crystal; symmetry; system; functional; result; observed
LaY3O6; Cm; -; DFT-HSE06; mean atomic volume 14.2 Å³ per atom; -
tetragonal GeHf2; I4/mcm; -3% biaxial strain in the (001) plane; rev-vdW-DF2; "density of states within about 0.2 eV of the Fermi energy 0.512 states/eV per atom; energy difference ΔE with respect to the unstrained lattice 32.62 meV atom⁻¹; average in-plane stress (tensile positive) -8.636 GPa"; -
monoclinic Cd3MgS3Se; Cm; -; DFT (LDA); conduction-band effective mass 0.12 m0; -
beta-Al2TiO5; Cmcm; -; DFT-PBEsol; heat of formation -3.09 eV per atom; formation enthalpy = -2625.5 kJ/mol (298 K)